Compound, Space group, Case, Theory, max. long-lived d moment (PM state) [μ_B], Largest instantaneous d-shell magnetic moment [μ_B]
Heusler TiCo2Al, Fm-3m, "Nb_{Al}, 1 of 8 replaced", PBEsol+DMFT, 0.411, 1.726
CaPdF5, C2/c, "O_{F} (site 1 of 3), dopant: O, 10%", PBEsol+DMFT, 0.908, 1.247